First-principles data

r²SCAN gives ZnCdAs2O7 (Cc, #9) (remark: doubtful: two programs disagree under PBEsol) a ⟨dNN⟩ of 1.757 Å.

HSE gives Ba3O2Se (P-3m1) (on the lattice of Ba3O2S) a ⟨dNN⟩ of 2.853 Å and an average distance from the Se site to its 6 nearest neighbors of 3.150 Å.

r²SCAN predicts that SrTaP2O8 (C2/m) (on the lattice of SrVP2O8) has a ⟨dNN⟩ of 1.645 Å and an average distance from the Ta site to its 6 nearest neighbors of 2.021 Å.

r²SCAN gives Nb4Mo (I4/m, #87) (under biaxial strain of +1% in the (001) plane, other dimensions fixed) a ⟨dNN⟩ of 2.801 Å, a shortest bond length from Nb to its first coordination sphere of 2.801 Å and a distance from niobium to the furthest atom in its first coordination sphere of 3.385 Å.

r²SCAN+D3(BJ) gives TiPtS4 (P-3m1) (on the lattice of TiPtSe4) a ⟨dNN⟩ of 2.446 Å and an average distance from the S site to its 3 nearest neighbors of 2.446 Å.

r²SCAN predicts that Ba2OBrI (C2/m, #12) (in the Sr2OBrI lattice) has a ⟨dNN⟩ of 2.744 Å and a mean radius of the first coordination shell around the barium site of 2.488 Å.

r²SCAN predicts that Zn3Al2O6 (R3m, #160) (in the Zn3Ga2O6 lattice) has a ⟨dNN⟩ of 1.953 Å and a mean radius of the first coordination shell around the aluminum site of 1.971 Å.

r²SCAN gives ordered In0.75Ga0.25 (Pm-3m, #221) (in the In3Sn lattice) a ⟨dNN⟩ of 3.365 Å and an average distance from the Ga site to its 12 nearest neighbors of 3.365 Å.

r²SCAN predicts that CrB-type CaSi (Cmcm, #63) (-3% strain along the [100] axis, no transverse cell relaxation) has a ⟨dNN⟩ of 2.738 Å, a shortest bond length from Si to its first coordination sphere of 2.435 Å and a distance from silicon to the furthest atom in its first coordination sphere of 2.435 Å.

GGA-PBEsol gives MnFeZnAl3 (I4/mmm, #139) (in the MnFeAgAl3 lattice) a ⟨dNN⟩ of 2.539 Å and an average distance from the Zn site to its 12 nearest neighbors of 2.809 Å.

r²SCAN gives In2AlAs3 (C222_1, #20) (in the In2AlP3 lattice) a ⟨dNN⟩ of 2.437 Å and an average distance from the As site to its 4 nearest neighbors of 2.496 Å.

r²SCAN gives cubic Ca2Ge (under biaxial strain of +1.5% in the (001) plane, other dimensions fixed) a ⟨dNN⟩ of 3.140 Å, a shortest bond length from Ge to its first coordination sphere of 3.140 Å and a distance from germanium to the furthest atom in its first coordination sphere of 3.140 Å.

r²SCAN predicts that YCu4Ag (F-43m, #216) (in the YPd4Ag lattice) has a ⟨dNN⟩ of 2.778 Å and an average distance from the Cu site to its 6 nearest neighbors of 2.646 Å.

HSE predicts that Bi2O2Se (I4/mmm, #139) (under biaxial strain of +3% in the (100) plane, other dimensions fixed) has a ⟨dNN⟩ of 2.527 Å, a shortest bond length from O to its first coordination sphere of 2.317 Å and a distance from oxygen to the furthest atom in its first coordination sphere of 2.348 Å.

r²SCAN predicts that wurtzite MgSe (P63mc) (+1.5% uniaxial strain along [11-20], other dimensions held) has a ⟨dNN⟩ of 2.581 Å, a shortest bond length from Se to its first coordination sphere of 2.581 Å and a distance from selenium to the furthest atom in its first coordination sphere of 2.587 Å.

r²SCAN gives β-NiMn (+4.5% strain along the [111] axis, no transverse cell relaxation) a ⟨dNN⟩ of 2.544 Å, a shortest bond length from Mn to its first coordination sphere of 2.544 Å and a distance from manganese to the furthest atom in its first coordination sphere of 2.645 Å.

r²SCAN gives Cu2ZnAl (Fm-3m, #225) (in the Ir2ZnAl lattice) a ⟨dNN⟩ of 2.594 Å and an average distance from the Cu site to its 8 nearest neighbors of 2.594 Å.

HSE predicts that SrGeNb2O8 (C2/m) (-3% biaxial strain in the (001) plane, other dimensions held) has a ⟨dNN⟩ of 1.878 Å, a shortest bond length from Ge to its first coordination sphere of 1.839 Å and a distance from germanium to the furthest atom in its first coordination sphere of 1.885 Å.

GGA-PBEsol predicts that Ga2Al4N3As3 (Cm, #8) (+1.6% strain along the [100] axis, no transverse cell relaxation) has a ⟨dNN⟩ of 2.089 Å, a shortest bond length from N to its first coordination sphere of 1.882 Å and a distance from nitrogen to the furthest atom in its first coordination sphere of 2.093 Å.

GGA-PBEsol predicts that PdV2O6 (P-1, #2) (in the CuV2O6 lattice) has a ⟨dNN⟩ of 1.739 Å and an average distance from the Pd site to its 4 nearest neighbors of 1.949 Å.

r²SCAN+rVV10 predicts that BN (Fmm2) (+4.5% shear strain between [100] and [010]) has a ⟨dNN⟩ of 1.443 Å, a shortest bond length from N to its first coordination sphere of 1.443 Å and a distance from nitrogen to the furthest atom in its first coordination sphere of 1.444 Å.

r²SCAN predicts that La3Rh2In3 (P-62m, #189) (in the Sc3Rh2In3 lattice) has a ⟨dNN⟩ of 2.798 Å and an average distance from the La site to its 12 nearest neighbors of 3.048 Å.

r²SCAN predicts that FePt3B2 (Fmm2, #42) (in the FeNi3B2 lattice) has a ⟨dNN⟩ of 2.112 Å and an average distance from the Pt site to its 15 nearest neighbors of 2.465 Å.

HSE gives BiNbO4 (C2/c, #15) (under biaxial strain of +2% in the (001) plane, other dimensions fixed) a ⟨dNN⟩ of 1.968 Å, a shortest bond length from Bi to its first coordination sphere of 2.410 Å and a distance from bismuth to the furthest atom in its first coordination sphere of 2.590 Å.